DFT results

## Co [Fm-3m, cubic], [100] tensile deformation with full transverse and shear relaxation
r²SCAN results
remark: past the first instability in PBEsol
true tensile stress at 23.1% strain: 30.5 GPa
true tensile stress at 23.8% strain: 30.9 GPa
true tensile stress at 25% strain: 31.9 GPa
true tensile stress at 27.5% strain: 33.9 GPa
true tensile stress at 30% strain: 35.3 GPa
true tensile stress at 32.5% strain: 36.2 GPa